First-principles data

## rhombohedral Li4RhAg3 (R-3m)
HSE06 results
density of electronic states g(E) within roughly 0.2 eV on either side of the Fermi level: 0.230 states/eV per atom
isotropic shear modulus μ (Hill approximation): 18.41 GPa
aggregate Young's modulus Y (VRH): 49.56 GPa
elastic stiffness constant C11: 98.18 GPa
elastic stiffness constant C12: 39.49 GPa
elastic stiffness constant C13: 25.24 GPa

## hexagonal LaPdPb (P-6m2), fixed LaPdGa cell
PBEsol results
density of electronic states g(E) within roughly 0.2 eV on either side of the Fermi level: 0.609 states/eV per atom
⟨vF⟩: 3.939 10⁵ m/s

## tetragonal Ti4NiRh (P4/mmm), biaxially strained by -1% in the (001) plane
r2SCAN results
remark: doubtful: the average over energy may be far from the value at the Fermi level itself, and can even change the other way
density of electronic states g(E) within roughly 0.2 eV on either side of the Fermi level: 0.644 states/eV per atom

## PtCu4Ni2 (P-1)
r2SCAN results
density of electronic states g(E) within roughly 0.2 eV on either side of the Fermi level: 0.690 states/eV per atom

## monoclinic Ta2Se3 (P21/m), +3% biaxial strain parallel to (001), zero out-of-plane strain
r2SCAN results
density of electronic states g(E) within roughly 0.2 eV on either side of the Fermi level: 0.413 states/eV per atom
E_strained − E_unstrained: 15.73 meV/atom
avg. in-plane stress (+ = tension): 3.799 GPa

## tetragonal Mg3HfAu4 (P4/mmm)
r2SCAN results
density of electronic states g(E) within roughly 0.2 eV on either side of the Fermi level: 0.441 states/eV per atom
isotropic shear modulus μ (Hill approximation): 28.60 GPa
aggregate Young's modulus Y (VRH): 78.21 GPa
elastic stiffness constant C11: 106.9 GPa
elastic stiffness constant C12: 96.61 GPa
elastic stiffness constant C13: 87.06 GPa

## NbPd2 (Immm), +1% uniaxial strain along [100]
r2SCAN+D3(BJ)-ATM+SOC results
density of electronic states g(E) within roughly 0.2 eV on either side of the Fermi level: 0.598 states/eV per atom
⟨vF⟩: 5.451 10⁵ m/s

## Cu2NiSn (P4/mmm), -4.5% uniaxial strain along [110], other dimensions held
HSE06 results
density of electronic states g(E) within roughly 0.2 eV on either side of the Fermi level: 0.284 states/eV per atom
⟨vF⟩: 10.30 10⁵ m/s
E_strained − E_unstrained: 24.38 meV/atom
stress along the uniaxial loading direction (positive for tension): -14.08 GPa